First-principles data

DFT (r2SCAN) run on aluminium oxychloride in Pmmn, #59 finished: calculated band gap = 6.63 eV
PBE+D3(BJ) run on InPN2 in P3m1, #156, ultrathin sheet, 4 layers (remark: doubtful) finished: cleavage energy = 0.36 J m⁻²